First-principles data

VMnF5 in C2/c by r2SCAN+U => average phonon frequency of the Mn atoms 191 1/cm, average phonon frequency of the V atoms 331 1/cm, average phonon frequency of the F atoms 283 1/cm
chalcostibite CuSbS2, conduction electrons by HSE06 with spin–orbit coupling => largest ratio of power factor to scattering time at 300 K 30 ×10¹⁰ W/(m K² s), largest ratio of power factor to scattering time at 600 K 67 ×10¹⁰ W/(m K² s), largest ratio of power factor to scattering time at 900 K 93 ×10¹⁰ W/(m K² s)